Calculated properties

| crystal | space group | theory | total magnetic moment per atom [μB/atom] |
|---|---|---|---|
| rhombohedral CoC₄N₃ | R3̄c | DFT (r2SCAN) | 0.25 |
| KVF3 | C2221 | r2SCAN+U | 0.00 |